At the LDA (VWN) level, Sc3In2N5 (space group Immm) shows an average electron effective mass of 0.30 m0. At the rSCAN level, CdGeO3 (space group R-3c) (at 5 GPa) shows an average electron effective mass of 0.22 m0. According to PBEsol, LiSc2NbO6 (space group R3) (remark: doubtful) has an average electron effective mass of 2.43 m0. At the mBJ level, AgAlTe2 (space group I-42d) (+1.5% equibiaxial strain in (100)) shows an average electron effective mass of 0.18 m0. At the r2SCAN+rVV10 level, Hf2SnS3Se3 (space group P3m1) shows an average electron effective mass of 0.48 m0. At the LDA level, CdZrSi2O7 (space group C2) (uniaxially strained by -4.5% along [100]) shows an average electron effective mass of 0.55 m0. At the HSE06+D3(BJ) level, N (space group Immm) shows an average electron effective mass of 1.82 m0. According to rSCAN, B7P4Sb3 (space group R3m) (remark: doubtful: the gap is so narrow that the bands may be inverted) has an average electron effective mass of 0.36 m0.